Simulation summary

Calculations on one Kr atom in B/P co-doped amorphous silica (3 B and 2 P per 14 Si, Si₂₈B₆P₄O₇₅ supercell) with rev-vdW-DF2 on r²SCAN+rVV10 geometries (remark: not checked against measurements; the glass is a bond-switching model) yield a solution energy at the most stable site (relative to the free gas, negative if bound, median of 5 cells) of -0.16 eV.
With HSE06 (relaxed in HSE06), we obtain for hydrogen interstitial in melt-quenched amorphous InGaZnO₄ (3 K/ps) (sample average) (remark: a learned potential made the glass; not checked against measurements; the RPA puts such levels lower in energy) a +1/-1 charge-state transition level measured downward from the CBM (each charge at its preferred site, non-hydride configurations excluded at -1) of -0.85 eV.
With r²SCAN with HSE06 band edges, we obtain for C on N's site in wurtzite AlN [P63mc] (in the growth that favours it most, with chemical potentials relative to the elements of 0 eV for C and -2.87 eV for N) (remark: an unsure finite-size correction; not checked against measurements) a ΔE_f(q = +5) with the Fermi energy at the VBM of 0.87 eV, a ΔE_f(q = +4) with the Fermi energy at the VBM of 1.00 eV and a ΔE_f(q = +3) with the Fermi energy at the VBM of 1.28 eV.
With r²SCAN+rVV10, we obtain for Y-doped wurtzite Al₀.₇₅Sc₀.₂₅N with Y on 16.7% of cation sites ((0001) film, in-plane biaxial strain +2%, a single quasi-random Al₂₈Sc₁₂Y₈N₄₈ configuration) (remark: this method missed its lab check) an electromechanical coupling coefficient k_t² of 28.5 %.
Calculations on an O atom (bonded to C, and to Al of the surface) of intact adsorbed tBuCOOH on amorphous Al2O3 with 7.2 OH per nm² (coverage 0.90 per nm²) with r²SCAN+rVV10 (remark: one small patch, and a learned potential made the glass; the surface is metastable, as it has a lower form) yield an O-C bond distance of 1.24 Å, a r(O_ads–Al_surf) of 1.93 Å and a height along the surface normal, measured from the adsorbate-free slab's topmost heavy atom of -0.1 Å.
Calculations on P42/nmc ZrO₂ containing 3.12 cation% Y, 3.12 cation% Ga and compensating vacancies on 1.56% of O sites (cell and ions relaxed to zero stress, single Zr₃₀YGaO₆₃ SQS cell) with GGA-PBEsol (remark: not checked against measurements) yield an ε_∞ (mean) of 5.49.
With optB88-vdW//rev-vdW-DF2, we obtain for the AlH₃I + TaI₄ → TaHI₄ + AlH₂I reaction with all species adsorbed on Al-terminated Al₃Ta(110) (remark: the same calculation in rev-vdW-DF2 missed its lab check) a transition-state energy relative to the separately adsorbed reactants of 0.87 eV.
With PBEsol (partly with r²SCAN force constants) + T-matrix and Boltzmann transport, we obtain for Zr on Si's site in β-Si3N4 [P63/m] (neutral, 1e20 defects/cm³, 300 K, relaxation-time approximation) (remark: the same calculation in r2SCAN missed its lab check; may not be converged in the phonon mesh; this method makes the pure crystal's conductivity far too high) a frequency below which phonons contribute 50% of κ_L of 3.1 THz and a phonon mean-free-path threshold below which 50% of heat conduction occurs of 66 nm.
Calculations on the reaction H2* → 2 H* on Ru(0001) precovered with 1.3 cymene per nm² (1.59 nm² cell, cymene: p-cymene) with rev-vdW-DF2 (remark: not checked against measurements; an adsorbed state may be short-lived) yield a reaction energy with each species adsorbed separately of -0.84 eV.
Calculations on wurtzite GaN with Li on 12.5% of the cation sites and P on 12.5% of the cation sites (stress-free, one quasi-random Ga36Li6P6N48 cell) with r²SCAN+rVV10 yield a mean Born effective charge of Ga, ⊥ c of 2.67 e, a mean c-axis Born effective charge of Ga of 2.76 e, a mean Born effective charge of P, ⊥ c of 3.31 e, a mean c-axis Born effective charge of P of 3.36 e, a mean Born effective charge of Li, ⊥ c of 0.99 e and a mean c-axis Born effective charge of Li of 1.09 e.
Calculations on [Ga(H₂O)₆]³⁺(aq) + C₆H₄N₃⁻(aq) ⇌ [Ga(C₆H₅N₃)(OH)(H₂O)₄]²⁺(aq) + H₂O (ligand, in any protonation state: benzotriazole) with ωB97M-V/SMD//B3LYP-D4 with 12 explicit outer waters (remark: this method missed its lab check; the method's mean absolute error on like measurements is 1.8 log units) yield a lg K for complex formation at 25 °C of 6.0 and a standard-state reaction Gibbs free energy (25 °C) of -34.1 kJ/mol.
With RPBE, we obtain for the Rh vacancy on Si-terminated B20 RhSi(111) (unreconstructed, termination with the lowest surface energy) (remark: the same calculation in r2SCAN missed its lab check on pure metals' adatoms; a lower path may exist; this ideal face wouldn't be stable in equilibrium) an activation energy for migration of 1.86 eV and an activation energy for diffusion (formation + migration), stoichiometric crystal at 300 °C of 3.41 eV.
Calculations on the initial uptake of HfCl4 after the inhibitor (dimethylamino)trimethylsilane (100 Pa; a full layer wherever it stays) on amorphous Si₃N₄ bearing 4.3 NH₂ and 4.3 NH nm⁻² compared with amorphous SiO₂ bearing 4.1 OH nm⁻² (precursor supplied at 10 Pa) with transition-state theory on ωB97M-V//r²SCAN+rVV10 (no better than guessing on published processes) (remark: r2SCAN+rVV10 missed its lab check on sticking probabilities; first steps on ideal surfaces, not a film's selectivity; one patch of a glass that a learned potential made; the slab has a lower form; this approach missed its lab check on selectivity; uptake on Si3N4 may be too high; uptake on SiO2 may be too high) yield a log10 of the relative uptake rate, Si₃N₄ vs. SiO₂, at 150 °C of 11.2 and a log10 of the relative uptake rate, Si₃N₄ vs. SiO₂, at 250 °C of 10.0.
Calculations on Ti_2 cluster adsorbed on a freestanding MoS₂ monolayer with a top-side S vacancy concentration of 1/16 with r²SCAN+rVV10 (remark: this method missed its lab check; reactions weren't searched for, so a lower one may exist) yield a relative energy of the surface-bond-cleaving geometry versus the lowest-lying intact geometry of -0.69 eV.
With rev-vdW-DF2//r²SCAN+rVV10, we obtain for the SiH₂Cl₂/α-MoO₃(010) adsorption system, bare surface (coverage 0.77 per nm², reacted: split into SiHCl2 (on O) and H (on O), 1 Si-H bond opened) (remark: not checked against measurements; electrons probably enter the slab's conduction band, so it's sensitive to the cell and method; other products may be lower) a reactive adsorption energy E_ads vs. gas-phase adsorbate (more negative = stronger binding) of -1.87 eV.
Calculations on the removal of one surface atom as YCl3(g) on bixbyite-type Y₂O₃(111) with 6.2 HCl per nm² adsorbed on the clean surface (surface unit cell of 1.94 nm²) with r²SCAN+rVV10 (remark: not checked against measurements; a rebuilt layer, which a real surface needn't reach; an upper bound) yield a lowest removal energy found among the sites, with any ligands supplied by the surface of 6.13 eV.